| Formula | Case | Theory | Remark | Core-level Hf 4f7/2 binding energy (from the vacuum level of the adsorbate-free surface, calibrated to one measured line) [eV] |
|---|---|---|---|---|
| amorphous HfO₂ surface with F at an areal density of 6.7 atoms/nm² | surface Hf atom (bonded to 5 O and F, and to O of the adsorbate; 3.4 Å below the adsorbate-free surface's top heavy atom) beside intact adsorbed MoO2Cl2, adsorbed at a surface density of 0.84 × 10¹⁴ per cm² | HSE06 ΔSCF on r²SCAN+rVV10 geometries | its lab check passed, but had no case like this; one small patch, and a learned potential made the glass; the surface is metastable, as it has a lower form; its calibration, in a metal, may not carry over; at best metastable, as a reacted form is lower; less sure for a transition metal in a compound | 22.40 |